We ran HSE06 on r²SCAN geometries on an O atom (neighbours Ga at 1.88 Å (which has 3 O), Zn at 1.97 Å (4 O), Zn at 2.03 Å (5 O), In at 2.20 Å (5 O); 3.29 Å from the defect) at an O vacancy holding one H (charge 0; as H on metal; the missing O was bonded to 1 In, 1 Ga and 2 Zn; nearest metals Zn at 2.0 Å, Zn at 2.0 Å, Ga at 2.5 Å, In at 2.6 Å and Ga at 3.3 Å) in InGaZnO<sub>4</sub> in the amorphous state (remark: a learned potential made the glass; this form is never the stable one in HSE06) and found that its s contribution to the local spin moment in the PAW sphere is 0.007 electrons and its p component of the local spin magnetization in the PAW sphere is 0.047 electrons.